First-principles data

According to rev-vdW-DF2//PBE0-D3(BJ), the gas-phase reaction Al(CH3)ClF → AlClF + CH3 (remark: not checked against measurements) has a heat of reaction, ΔH, at 298 K of 332.8 kJ/mol. At the HSE06 on r2SCAN geometries level, an O atom (neighbours In at 2.07 Å (which has 4 O), In at 2.13 Å (5 O), In at 2.13 Å (5 O); 2.58 Å from the defect) at an O vacancy holding one H (charge 0; as H on metal; the missing O was bonded to 3 In and 1 Ga; nearest metals In at 1.9 Å, Zn at 2.1 Å, In at 2.3 Å, Ga at 3.0 Å and Ga at 3.5 Å) in amorphous InGaZnO4 of low density (5.53 g/cm³) (remark: not checked against measurements; a learned potential made the glass; this form is never the stable one in HSE06) shows a ¹⁷O isotropic hyperfine coupling constant of -103 MHz, a principal ¹⁷O hyperfine coupling constant of smallest magnitude of -91.0 MHz, an intermediate-magnitude ¹⁷O A-tensor principal component of -92.0 MHz and a ¹⁷O hyperfine coupling Azz (largest-magnitude principal value) of -125 MHz. According to a collision-limit estimate on PBE0-D3(BJ), the gas-phase reaction RhCp(CO)(PF3) → RhCp(PF3) + CO (remark: not checked against measurements; a ground state's spin is unsure) has a log₁₀ of the upper-bound high-pressure-limit rate coefficient in s⁻¹ at 200 °C of -9.2, a log₁₀ of the upper-bound high-pressure-limit rate coefficient in s⁻¹ at 300 °C of -4.5 and a log₁₀ of the upper-bound high-pressure-limit rate coefficient in s⁻¹ at 400 °C of -1.1. At the PBEsol level, the Σ5 (210)[001] symmetric tilt grain boundary in bcc Ta (remark: the same calculation in r2SCAN missed its lab check; may depend on the cell's size) shows an excess energy of the grain boundary per unit area of 1.489 J m⁻². According to ωB97M-V/C-PCM//B3LYP-D4, the aqueous cleavage of the Ge-H bond of GeH(GeH3)2-H (a cluster model of germanium) by water (helped by NH3) (3 further explicit waters, etchant at 1 mol/L, direct path with no adduct) (remark: this method missed its lab check; ωB97M-V's barriers for Ge and SiGe are far above those from measured etch rates) has a Gibbs free energy barrier at 25 °C (largest rise from the reactants or any preceding minimum) of 151.1 kJ/mol and a lg(k/s⁻¹) per bond from Eyring theory at 25 °C and c(etchant) = 1 mol/L of -13.7. According to ωB97M(2)//PBE0-D3(BJ), the gas-phase reaction Fe(C2H4)(CO)4 → Fe(CO)4 + C2H4 (remark: this method missed its lab check; far from the other functionals; a ground state's spin is unsure) has a reaction enthalpy for bond cleavage at 298 K of 220.6 kJ/mol. At the one-shot HSE06 on r2SCAN+rVV10 orbitals and geometries level, a free-standing (110) film of 6 cation layers cut from tetragonal (P42/nmc) HfO2 (indexed on a 3.6 × 3.6 × 5.2 Å cell, in-plane lattice relaxed, with areas as cut, bare, held to its symmetry) (remark: this method missed its lab check; keeps its phase only while its symmetry is held; the k-mesh can miss a band edge) shows a mean bulk-based ionization potential (IP) of the top and bottom surfaces of 9.11 eV. At the r2SCAN level, the Ti-O pair (Ti on Ir's site and O off-centre on a vacant Ir site) in Ir in Fm-3m (108-site supercell) (remark: not checked against measurements; may include binding to the vacancy beside O; the interaction reaches far, so further shells and periodic images may matter; only an order of magnitude, with no vibrational entropy) shows a log₁₀ Keq for the pairing reaction X + Y ⇌ XY at 100 °C (dilute limit, concentrations normalized per host atom) of 11.6 and a log₁₀ Keq for the pairing reaction X + Y ⇌ XY at 400 °C (dilute limit, concentrations normalized per host atom) of 6.6. According to harmonic transition-state theory on r2SCAN+rVV10//rev-vdW-DF2, *SiFCH₃ → *SiCH₃ + *F on t-WSi₂(112) (tetragonal phase, Si-terminated) (remark: the same calculation in rev-vdW-DF2 missed its lab check on barriers; the surface itself rearranges) has a log₁₀ of the forward rate constant kf (s⁻¹) at 200 °C of 4.1, a log₁₀ of the forward rate constant kf (s⁻¹) at 300 °C of 5.6 and a log₁₀ of the forward rate constant kf (s⁻¹) at 400 °C of 6.6. At the RPBE//rev-vdW-DF2 level, the dissociation of adsorbed SiHCl₂ into adsorbed SiHCl and Cl on Mo(321) (remark: not checked against measurements) shows a reaction energy with each species adsorbed separately of -1.23 eV. At the PBEsol level, YPd2Sn in Fm-3m (r2SCAN structure) (remark: the lattice has imaginary phonons at 295 K in one or more functionals) shows a resistivity–mean free path product, constant-λ approximation of 14.1 ×10⁻¹⁶ Ω m². According to transition-state theory on optB88-vdW//r2SCAN+rVV10, MoO2Cl2 adsorbed on a full inhibitor layer of trimethoxy(propyl)silane (bound by Si(nPr)(OMe)3 + H* → SiC5H13O2* + CH4O; 0.7 per nm²) on methyl-terminated amorphous SiO₂ with residual OH (2.8 Si-CH₃ and 1.4 OH per nm²), a model of SiOCH (1.45 nm² cell, gas at 10 Pa) (remark: not checked against measurements; one patch of a glass that a learned potential made; the slab may have a lower form; with estimated vibrations) has a log₁₀ of the equilibrium fractional surface coverage of the undissociated molecule at 400 °C, reactions excluded of -10.0.